First-principles data

* W2ZrN3 (space group P3m1), on the lattice of W2MoN3: PBE mean distance to the nearest neighbour 1.987 Å, mean distance from the Zr site to its 4 nearest neighbours 2.090 Å
* tetragonal SrSc2ZrO6 (space group P4/mmm), in the SrSc2TiO6 lattice: PBEsol mean distance to the nearest neighbour 2.123 Å, mean distance from the Zr site to its 12 nearest neighbours 2.605 Å